Computed values

CoAgCu3 intermetallic (I4mm), neutral Vac_Cu (next to 4 Ag, 4 Co and 4 Cu), 25 atoms/cell
functional: r2SCAN meta-GGA
average displacement of first-nearest-neighbor atoms away from the defect site: -0.026 Å
displacement d_max of the most displaced host atom: 0.071 Å